{"formula": "wurtzite AlN", "sg": "P63mc", "case": "Ge on Al's site next to a vacancy of N, charge +1, spin 1/2, about Cs symmetry, nucleus: Al with 4 N at 1.88 to 1.90 Å, 6.17 Å from the atom with the most spin, mean of 2 alike", "xc": "HSE", "remark": "the isotropic part lacks core polarization", "smallest-magnitude principal component of A(²⁷Al) [MHz]": 9.90, "intermediate-magnitude principal value of the ²⁷Al hyperfine tensor [MHz]": 9.94, "principal ²⁷Al hyperfine coupling of largest magnitude [MHz]": 13.9}